Simulation summary

Task: estimate the rev-vdW-DF2 result for the Al(CH₃)₂/Cu(111) adsorption system.
Answer: shortest bond from adsorbate Al to surface Cu 2.58 Å, Al-C bond length within the adsorbate 1.98 Å and C-H bond length within the adsorbate 1.10 Å

Q: What does rev-vdW-DF2 give for Al(N(CH3)2)2(Me-amd) adsorbed on Al-terminated θ-CuAl2(001) (Me-amd: N,N'-dimethylacetamidinate)?
A: The shortest bond from adsorbate Al to surface Cu is 2.59 Å, the shortest bond from adsorbate Al to surface Al is 2.67 Å, the shortest bond from adsorbate N to surface Al is 1.96 Å, the shortest bond from adsorbate C to surface Al is 2.09 Å, the longest Al-N bond length within the adsorbate is 1.97 Å and the longest C-N bond length within the adsorbate is 1.55 Å.